{"formula": "α-cristobalite SiO2(101) with 4.9 Q3 silanols (single Si-OH) per nm²", "case": "reaction O-H* + HfCp2Me2 → O-Hf(C5H5)2Me* + CH4 (first ligand exchange), 1.63 nm² cell", "xc": "r2SCAN+rVV10", "transition-state interatomic distance of the H–C bond made in the reaction [Å]": 1.58, "transition-state interatomic distance of the Hf–O bond made in the reaction [Å]": 2.45, "d(O–H) at the TS (bond cleaved) [Å]": 1.05, "d(Hf–C) at the TS (bond cleaved) [Å]": 2.45, "lower bound on the magnitude of the imaginary frequency at the transition state [cm^-1]": 116}